InSbO2 [R-3m, No. 166]
functional: PBEsol
ΔHf: -1.23 eV/atom

Al2B4PAs5 [Cm, No. 8]
functional: HSE06
remark: doubtful: it includes the strain energy of another functional's geometry
ΔHf: -0.13 eV/atom

Cu2MnGeS4 [I-42m, No. 121]
functional: SOGGA11
ΔHf: -0.30 eV/atom

AuCdGa2 [Cmcm, No. 63]
functional: HSE06
ΔHf: -0.13 eV/atom

VCrC [P-31m, No. 162]
functional: PBEsol
ΔHf: -0.36 eV/atom

PtCo4In [P-6m2, No. 187]
functional: r²SCAN
remark: doubtful: it includes the strain energy of another functional's geometry
ΔHf: 0.23 eV/atom

HfZrCo4 [P-3m1, No. 164]
functional: PBEsol
ΔHf: -0.38 eV/atom

Ni5CuSi4 [P4/mmm, No. 123]
functional: r²SCAN
ΔHf: -0.29 eV/atom